{"formula": "Mg1 O1", "sg": "Fm-3m", "case": "Ga replacing Mg, in the q = +1 charge state", "xc": "HSE06 hybrid DFT", "isotropic on-site force constant of Ga [eV/Å²]": 16.7}
{"formula": "wurtzite BeO", "sg": "P63mc", "case": "Ga replacing Be, in the q = +1 charge state", "xc": "r2SCAN meta-GGA", "on-site spring constant k_min of gallium in the most compliant direction [eV/Å²]": 27.9, "on-site IFC of Ga (intermediate axis) [eV/Å²]": 31.3, "on-site force constant of Ga along the stiffest direction [eV/Å²]": 31.3}